According to vdW-DF, IrAlO4 (space group Pmmn) has a DOS within ~0.4 eV of E$_F$ of 0.341 states/eV per atom.